| formula | symmetry | system | method | remark | result | lab value |
|---|---|---|---|---|---|---|
| trigonal Sc3ZnAl3Ge2 | P31m, No. 157 | neutral Sc self-interstitial (Sc_i), 27 atoms per supercell, pure elements as reference | r²SCAN | - | E_form 3.63 eV | - |
| tetragonal KSb4F13 | I-4, No. 82 | neutral vacancy on the F sublattice (VF) (site 3 of 4), 36 atoms per supercell, pure elements as reference | HSE | - | E_form 4.58 eV | - |
| Y2Pt2Bi | P4/mbm | (100) surface, 11.8 Å film | r2SCAN+SOC | - | density of electronic states g(E) within roughly 0.2 eV on either side of the Fermi level 0.428 states/eV per atom | - |
| CsRbK2Sr4Bi4 | I4mm | - | MS1 | doubtful: it includes the strain energy of another functional's geometry | energy relative to the composition-weighted average of RbKSr2Bi2 and CsKSr2Bi2 in their P4mm forms 0.157 meV atom⁻¹ | - |
| monoclinic Ru2Co3 | C2/m, No. 12 | (100)-oriented surface, slab thickness = 3.6 Å | HSE | - | density of electronic states g(E) within roughly 0.2 eV on either side of the Fermi level 0.325 states/eV per atom; spin polarisation of the electronic states near the Fermi level -23.36 %; highest spin moment of any atom 2.253 Bohr magnetons | - |
| RuRh2Ga3 | P-3m1 | (10-10) surface, 7.3 Å film | r²SCAN | - | density of electronic states g(E) within roughly 0.2 eV on either side of the Fermi level 0.512 states/eV per atom | - |
| Ta2AlC MAX phase | P6_3/mmc, No. 194 | Cu atom occupying an Al lattice site (CuAl), 1 out of 8 | GGA-PBEsol | - | density of electronic states g(E) within roughly 0.4 eV on either side of the Fermi level 0.347 states/eV per atom | - |
| monoclinic Ca4Bi3SbO14 | C2/m, No. 12 | - | HSE | - | energy relative to the composition-weighted average of Ca2Bi2O7 and Ca2Sb2O7 in their Imma forms 9.307 meV atom⁻¹ | - |
| hexagonal yttrium indate | P6_3cm, No. 185 | Ge atom occupying an O lattice site (GeO) (site 3 of 4), 1 out of 18 | WC | doubtful: it includes the strain energy of another functional's geometry | ΔE_sub 8.27 eV | - |
| CsRbH2Br2Cl2 | C2 | - | r²SCAN | - | K0 12 GPa | - |
| rhombohedral La4AuAg2Ga | R-3m, No. 166 | (11-20)-oriented surface, slab thickness = 7.9 Å | GGA-PBEsol | - | surface energy per unit area 0.89 J m-2 | - |
| hexagonal SrPtZn | P-62m, No. 189 | (10-10)-oriented surface, slab thickness = 6.3 Å | DFT-LDA | - | electron work function 2.79 eV | - |
| orthorhombic Nb2CoPtGe2 | Pmc2_1, No. 26 | - | GGA-PBEsol | - | formation energy -0.58 eV atom⁻¹ | - |
| Sr3CoZnO6 | R-3c | - | GGA-PBEsol | - | density of electronic states g(E) within roughly 0.4 eV on either side of the Fermi level 0.348 states/eV per atom; spin polarisation of the electronic states near the Fermi level -78.98 %; highest spin moment of any atom 0.725 Bohr magnetons | - |
| rhombohedral V2Ti2MoC5 | R3m, No. 160 | - | SG4 | - | density of electronic states g(E) within roughly 0.4 eV on either side of the Fermi level 0.452 states/eV per atom | - |
| YCo2In | Pmma | (001) surface, 21.2 Å film | HSE | - | density of electronic states g(E) within roughly 0.2 eV on either side of the Fermi level 0.271 states/eV per atom; spin polarisation of the electronic states near the Fermi level 27.77 %; highest spin moment of any atom 2.127 Bohr magnetons | - |
| Hf4AuGaN2 | P-6m2 | (11-20) surface, 6.4 Å film | HSE | - | density of electronic states g(E) within roughly 0.2 eV on either side of the Fermi level 0.451 states/eV per atom | - |
| hexagonal SrAu3Ag2 | P6/mmm, No. 191 | Li atom occupying an Au lattice site (LiAu), 1 out of 18 | BEEF-vdW | - | ΔE_sub -0.48 eV | - |
| K2CdGeSe4 | - | (100) film, about 8 Å thick (on the ordered crystal's own axes), with Te for the outermost Se | r²SCAN | - | EA 3.63 eV | - |
| Ag2SnSiTe4 | Fmm2 | neutral Sn interstitial, 32-atom cell, from the pure elements | PET-OMat-S (machine-learned potential) | - | E_form 0.85 eV | - |
| ZrNiAl | P-62m | (10-10) surface, 11.8 Å film | r²SCAN | - | surface energy per unit area 2.28 J m-2 | - |
| Ru3PtNi3Ge4 | P3m1 | neutral Ni vacancy (site 3 of 3), 33-atom cell | HSE | - | density of electronic states g(E) within roughly 0.4 eV on either side of the Fermi level 0.485 states/eV per atom | - |
| trigonal Sc3Sb2S | P-3m1, No. 164 | (11-20)-oriented surface, slab thickness = 7.8 Å | HSE | - | calculated bandgap energy 0.00 eV | - |
| ScAl3As4S16 | I-4 | - | GGA-PBEsol | doubtful: the cell and its end members may not have kept one structure | energy relative to the composition-weighted average of ScAsS4 and AlAsS4 in their I-4 forms 5.872 meV atom⁻¹ | - |
| La2AgBi | P4/mmm | neutral Bi vacancy, 32-atom cell, from the pure elements | PET-OMAD-S (machine-learned potential) | - | E_form 2.59 eV | - |
| SrPdAgSi2 | I-4m2 | (100) surface, 6.5 Å film | GGA-PBEsol | - | calculated bandgap energy 0.00 eV | - |
| Tl2ZnF4 | I4/mmm | (001) surface, 13.8 Å film | PET-MAD-S 1.6 (machine-learned potential) | - | surface energy per unit area 0.14 J m-2 | - |
| cubic MnCu2In | Fm-3m, No. 225 | - | HSE | - | magnetic moment per atom 1.07 μB/atom | saturation moment per atom 1.01 μB (L2_1 (Heusler), per Mn atom, from saturation magnetisation at 0 K, magnetic measurements) |
| monoclinic Fe4Pt2Pd2Ni | C2/m, No. 12 | - | PET-OMat-S (machine-learned potential) | - | formation energy -0.11 eV atom⁻¹ | - |
| orthorhombic W4Re3MoSn4 | Amm2, No. 38 | - | r2SCAN+rVV10 | - | density of electronic states g(E) within roughly 0.4 eV on either side of the Fermi level 0.371 states/eV per atom; energy relative to the composition-weighted average of WMoSn and WReSn in their I4/mmm forms -7.236 meV atom⁻¹ | - |
| rhombohedral MgScPd4Sn2 | R-3m, No. 166 | (11-20)-oriented surface, slab thickness = 4.6 Å | GGA-PBEsol | - | density of electronic states g(E) within roughly 0.2 eV on either side of the Fermi level 0.594 states/eV per atom | - |
| rhombohedral Pt3GaO8 | R-3m, No. 166 | Ge atom occupying a Ga lattice site (GeGa), 1 out of 4 | HSE06+D3(BJ) | - | density of electronic states g(E) within roughly 0.4 eV on either side of the Fermi level 0.384 states/eV per atom | - |